{"formula": "FeNiB2", "sg": "Pmn21", "case": "+1% biaxial strain in the (001) plane", "xc": "DFT-LDA", "distance from boron to the furthest atom in its first coordination sphere [Å]": 2.179, "εzz (z normal to the (001) plane) [%]": -0.803}
{"formula": "orthorhombic GaAl₂B₃N₆", "sg": "Amm2", "case": "pressurized to 2 GPa", "xc": "PBE+D3(BJ)", "distance from boron to the furthest atom in its first coordination sphere [Å]": 1.670, "(V − V0)/V0 [%]": -5.343}